Computed values

Compound & Case & Method & Remark & Result \\
\hline
(Gd, Ta) co-doped anatase TiO$_{2}$ (1 Gd_Ti + 1 Ta_Ti in 16 f.u.) & lowest arrangement found, stress-free, space group P1 & r2SCAN+rVV10 & not checked against measurements & effective coordination number of Gd 5.8; maximum Gd displacement from the ideal position 0.02 angstrom; average distance from Ta to its bonded neighbors 1.976 angstrom; minimum bond length around Ta 1.946 angstrom; effective coordination number of Ta 5.9; maximum Ta displacement from the ideal position 0.02 angstrom \\
antipolar Pbca-ZrO$_{2}$ with 12.5% of the host cations replaced by gadolinium and 3.12% of the oxygen sites left vacant to compensate & clamped to the polar phase's (001) plane at +2% biaxial strain, in its own lowest orientation, one quasi-random Zr28Gd4O62 cell & r2SCAN+rVV10 & - & effective coordination number of Gd 6.7; mean bond length at Gd sites 2.334 angstrom; effective coordination number of Zr 6.5; mean bond length at Zr sites 2.153 angstrom; effective coordination number of O 3.3; mean bond length at O sites 2.165 angstrom \\